Computed values

r²SCAN gives In2AlGa3N6 (indium aluminum gallium nitride) (space group Pm, No. 6) a calculated E_gap of 1.2 eV. HSE12 predicts that Mn4Co3Ni intermetallic (space group I4/mmm, No. 139) has a calculated E_gap of 0.0 eV. HISS gives the (1 1 0) facet of Au5CuBi4 intermetallic (space group I4, No. 79) (18.2 Å thick layer) a calculated E_gap of 0.0 eV. HSE06@PBE predicts that Ga2In2S3Se (space group Cm, No. 8) has a calculated E_gap of 1.7 eV. r²SCAN gives Fe10CoPd (space group C2/m) a calculated E_gap of 0.0 eV. LDA predicts that MnRuCoSn intermetallic (space group F-43m, No. 216) has a calculated E_gap of 0.0 eV. Measurements on Ga0.6In0.4P (alloy, F-43m) find an optical gap of 1.85 eV (continuous film 3-3.5 nm thick on GaP(111), ion-implanted and annealed, light absorption edge extrapolation). HSEsol+SOC predicts that In2Ga3P5 (indium gallium phosphide) (space group I-4m2, No. 119) has a calculated E_gap of 1.8 eV. HSEsol gives tin sesquiselenide(0001) (space group R-3c, No. 167) (9.7 Å thick layer) a calculated E_gap of 0.0 eV. HSE06 predicts that a (110)-oriented slab of thorium monoselenide (with a thickness of about 10 Å) has a calculated E_gap of 0.0 eV. HSE06 gives the (110) surface of Mo2GeSi3 (space group P4mm) (9.1 Å film) a calculated E_gap of 0.0 eV. HSE06 gives CuAl2AsSe2 (space group I-4m2) a calculated E_gap of 1.8 eV. HSE06 predicts that a (110)-oriented slab of InGaAs2 (indium gallium arsenide) (with a thickness of about 8 Å) has a calculated E_gap of 1.7 eV.